We ran r²SCAN on Cu2Ga2Se3S in C2 and found that its ΔE$_{hull}$ is 4 meV atom⁻¹, its cohesive energy per atom is 3.61 eV/atom and its density ρ is 5.30 g/cm^3.

When interstitial Mg diffusion in zinc-blende CdTe (+2 charge state) is calculated with r²SCAN, the migration barrier in all three dimensions is 0.60 eV.

When the (111) surface of pyrite-type RuS2 in Pa-3 (ending in 3 S over S) is calculated with r²SCAN, the direction-averaged surface stress (tensile positive) is 2.9 N/m.

We ran r²SCAN on orthorhombic BaLaSi$_{2}$(021) surface in Cmcm, No. 63 (terminated by La over Si) and found that its direction-averaged surface stress (tensile positive) is 1.2 N/m.

When tetragonal BeCu$_{2}$Se$_{4}$Sn(110) surface in I$\bar{4}$, No. 82 (terminated by a half layer of Se over Se and CuSn, from the bulk band edges) is calculated with HSE, the ionization potential is 5.64 eV.

We ran r²SCAN on tetragonal AuCaGa$_{6}$(101) surface in P4/mmm, No. 123 (terminated by a half layer of Ca over Ga) and found that its Δz of surface Ca (positive away from the slab center) is -0.46 Å.

When the (101) surface of CuMg6ZnO8 in P4/mmm (ending in MgZnO2 over Mg2O2) is calculated with r²SCAN, the workfunction is 3.96 eV.

When the (01-1) surface plane of Cl3KTi in P1 (terminated by K2Cl3 over K and, on the other side, terminated by K3Cl3 over Cl) is calculated with r2SCAN+U+rVV10, the surface energy averaged over both terminations is 0.18 J m-2 and the average of the principal surface stresses (mean of both faces, tension positive) is 0.0 N/m.

We ran r²SCAN on cubic O$_{8}$Sr$_{6}$Zr(210) surface in Fm$\bar{3}$m, No. 225 (terminated by O over 2 Sr (out of Sr$_{2}$ZrO$_{2}$) and O and, on the other side, terminated by ZrO$_{2}$ (out of Sr$_{2}$ZrO$_{2}$) over O) and found that its surface energy averaged over both terminations is 1.08 J m-2, its E − E$_{VBM}$ of occupied surface states is 0.83 eV, its energy separation of unfilled surface states below the conduction-band bottom is 1.12 eV and its average of the principal surface stresses (mean of both faces, tension positive) is 0.5 N/m.

We ran r2SCAN with HSE06 band edges on O$_{\mathrm{P}}$ in tetragonal Ga$_{2}$PSb in I$\bar{4}$2d, No. 122 and found that its PL band width W(300 K) for hole capture by the 0 state is 0.30 eV.

We ran r2SCAN with HSE06 band edges on Cu on Mg's site in MgSO4 in Cmcm and found that its number of unpaired electrons in the +1 charge state is 2, its number of unpaired electrons in the 0 charge state is 1 and its number of unpaired electrons in the -1 charge state is 0.00.

We ran HSE on N on O's site in Pb3ZrTi2O9 in Cm (site 4b at 0.2 0.25 -0.03) and found that its transition level ε(2+/3+) measured from the VBM is 0.29 eV, its transition level ε(2+/3+) measured down from the CBM is 3.09 eV, its transition level ε(-/2+) measured from the VBM is 0.98 eV and its transition level ε(-/2+) measured down from the CBM is 2.40 eV.